Simulation summary

With r2SCAN, we obtain for a neutral O vacancy (VO) in barium niobium oxide (Ba<sub>3</sub>Nb<sub>2</sub>O<sub>7</sub>) (space group No. 139) (under oxygen-rich conditions) a defect formation energy of 6.34 eV.
With r2SCAN+U, we obtain for double perovskite Ba<sub>2</sub>NiMoO<sub>6</sub> (space group No. 225) a free energy of adsorbed OH of 0.72 eV, an overpotential of oxygen evolution of 1.03 V, a free energy of the step from OH to O of 2.26 eV and a distance from 1.6 eV of the free energy of the step from OH to O of 0.66 eV.
Calculations on ordered Ge<sub>0.5</sub>Si<sub>0.5</sub>O<sub>2</sub> (space group No. 82) with TASK yield a calculated excess of the least direct gap over the band gap in TASK of 0.05 eV.
With r2SCAN, we obtain for calcium gallium oxide (Ca<sub>12</sub>Ga<sub>14</sub>O<sub>33</sub>) (space group No. 82) an energy of formation of -2.56 eV/atom.
With HSE06 with spin-orbit coupling, we obtain for La<sub>3</sub>SbSe<sub>2</sub> (space group No. 71) a calculated band gap of 0.00 eV.
Calculations on lanthanum gold germanide (LaAu<sub>3</sub>Ge<sub>2</sub>) (space group No. 12) with r2SCAN yield a shear modulus of 28 GPa and a Young's modulus of 76 GPa.
With r2SCAN+rVV10, we obtain for monoclinic potassium hexabromostannate a bulk modulus of 16 GPa. In experiments on K2SnBr6 (phase not stated), the bulk modulus is 12.5 GPa.
Calculations on Pt7Ga (space group Fm-3m) with r2SCAN yield a density of 19.67 g/cm³, an energy above competing phases of 14 meV/atom, a cohesive energy of 5.55 eV/atom and a states at Fermi level of 1.25 per eV per atom.
Calculations on C<sub>6</sub>H<sub>5</sub>N<sub>3</sub> (space group No. 33) with r2SCAN yield a calculated band gap of 3.62 eV.
Calculations on Ho<sub>3</sub>CO<sub>2</sub> (space group No. 15) with r2SCAN yield an energy of formation of -2.47 eV/atom.
With r2SCAN, we obtain for TiTcGa intermetallic (space group No. 107) a shear modulus of 103 GPa and a Young's modulus of 261 GPa.
With G0W0 with spin-orbit coupling, we obtain for ordered MgSe<sub>0.8</sub>S<sub>0.2</sub> (space group No. 71) a calculated band gap of 3.56 eV.